Simulation summary

- Na5Ca4(AsO4)4F (I-4, #82): r2SCAN, quasi-harmonic to first order direction-averaged linear expansion coefficient α_L(300 K) computed with the r2SCAN functional 18.5 10⁻⁶/K, r2SCAN-calculated mean Grüneisen constant at 300 K 1.55, thermal pressure coefficient αK_T at 300 K calculated with r²SCAN 3.81 MPa/K
- Ba6Sr3CaGe4N12 (P1): HSE heat of formation -0.63 eV per atom
- Fe2VF6 (P42/mnm, #136), temperature: 300, grain: 50: Boltzmann equation in r2SCAN+U mean phonon Γ/ω at 300 K (r2SCAN+U BTE) 2.16 %, κ_C/(κ_P + κ_C) at T = 300 K (r2SCAN+U phonon BTE) 7.50 %
- MgNiO2 (R-3m), temperature: 300, mass of: Mg, mass: 58.7: Boltzmann equation in r2SCAN+U, with Mg's mass set to 58.7 (remark: without scattering by spins) Tr(κ_ph)/3 at T = 300 K from the phonon Boltzmann equation at the r2SCAN+U level, with one atomic species assigned a different mass 25.54 W m⁻¹ K⁻¹, phonon thermal conductivity κ_ph in the best heat-conducting direction at 300 K with the mass of one atomic species altered (Boltzmann transport, r2SCAN with a Hubbard U correction) 26.22 W m⁻¹ K⁻¹, smallest principal value of the lattice thermal conductivity tensor at 300 K from the Boltzmann transport equation with r²SCAN+U and a modified mass for one element 25.20 W m⁻¹ K⁻¹, ratio of κ_ph in the most conductive direction to that in the least conductive at 300 K with one element assigned a different mass (BTE, r2SCAN with Hubbard U) 1.04, mean lattice thermal conductivity κ_l at 300 K with all elements monoisotopic and one assigned a different mass (Boltzmann transport, r2SCAN with a Hubbard U) 26.63 W m⁻¹ K⁻¹, a-axis phonon thermal conductivity κ_ph at T = 300 K (Boltzmann transport, r2SCAN with Hubbard U, one element's mass artificially changed) 25.20 W m⁻¹ K⁻¹
- Y2TiN3 (P63/mmc, #194): r²SCAN rms Fermi velocity 4.96 10⁵ m/s, a-axis plasma energy ħω_p 4.27 eV, plasma frequency ω_p along b 4.27 eV, Drude plasma frequency for E ∥ c 1.03 eV
- Li2YScGe2 (P-4m2, #115), temperature: 300: HSE HSE06 lattice thermal conductivity κ_lat in the c direction at 300 K from the phonon Boltzmann equation 7.88 W m⁻¹ K⁻¹, Δκ_L/κ_L from natural to isotopically pure composition (HSE06, 300 K) 3.8 %
- Cu2Te (P63/mmc, #194): G₀W₀@r2SCAN τ_e at 2 eV (G₀W₀) 8.6 fs, electron λ_inel (2 eV, G₀W₀) 8.7 nm, electron λ_inel (5 eV, G₀W₀) 2.5 nm, G0W0 hole lifetime at 2 eV 8.2 fs, hot-hole inelastic mean free path λ_h at 2 eV from one-shot GW 2.1 nm
- Ag3NSeO3 (R3c, #161), (0001)-oriented surface: r²SCAN (remark: may be polar) surface energy γ 0.63 J/m^2